Calculated properties

In5PSb4 [I-4] / optPBE-vdW / E_f -0.12 eV per atom
HgZn₂Se₃ [Imm2, No. 44] / Stillinger-Weber (force field) (remark: without LO-TO splitting) / maximum zone-center phonon frequency (no LO-TO splitting) 324 cm^-1
SrMgZnGa₂ [I4̄m2, No. 119] / PBEsol / bulk modulus 51 GPa
Pd₄NiAu [P4/mmm, No. 123] / HSE06 (remark: doubtful: the run may have ended in a false, metastable or unconverged electronic or spin state) / softest optical mode frequency at q = 0 (negative if unstable) -159.1 cm^-1
CuAlSTe [Cc, No. 9], ε_biax = +3% in the (001) plane, all other strains zero / r2SCAN / static ε_r 9.9
Rb₂PbCd₂Te₄ [C2/m, No. 12] / PBEsol / softest optical mode frequency at q = 0 (negative if unstable) 32.20 cm^-1 / ε_∞ (isotropic average) 7.802 / directionally averaged long-wavelength refractive index 2.793
BeCuGaSe3 [Cm] / LDA (remark: doubtful) / hole effective mass (harmonic mean over directions) 0.819 m_e
Ca₃Ga₃Ge₂SbO₁₄ [P321, No. 150] / PBEsol / elastic stiffness coefficient c33 222.8 GPa / elastic stiffness coefficient c44 30.82 GPa / Poisson's ratio ν_H in the Hill approximation 0.355 / polycrystalline longitudinal sound velocity 5.713 km/s / polycrystalline shear wave velocity 2.709 km/s / elastic-constant Debye temperature T_D 389.7 K
AlNbO₄ [I4̄m2, No. 119] / RPA@r²SCAN / E_f -2.95 eV per atom
Cs₂Ag₂HfSe₃S [P1, No. 1] / PBEsol / bulk modulus 25 GPa
ScAgS2 [R-3m] / PBEsol / static ε_r 13.1
Ba₂TaO₄ [I4/mmm, No. 139], under an applied pressure of 2 GPa / r2SCAN / atomic volume 15.8 A^3/atom
Rh₃Sn [I4/mmm, No. 139], -3% biaxial strain parallel to (100) / HSE06 / theoretical electronic band gap 0.00 eV
Ni8Sn [I4/mmm], -1.5% biaxial strain in the (001) plane / HSE06 (remark: doubtful: it relaxed to a cell whose proportions differ from the given one's by over 8%) / theoretical electronic band gap 0.00 eV
Pt₃Ag₅ [R3̄m, No. 166] / PBEsol / Voigt–Reuss–Hill shear modulus 51.69 GPa / modulus of elasticity (Hill average) 141.3 GPa / elastic stiffness coefficient c11 280.1 GPa / elastic stiffness coefficient c12 142.6 GPa / elastic stiffness coefficient c13 121.1 GPa / elastic stiffness coefficient c33 261.4 GPa
PtB [P4/nmm, No. 129] / PBEsol / ρ_c (phonon-limited, 300 K) 28.28 μΩ·cm / electron-phonon coupling parameter 0.647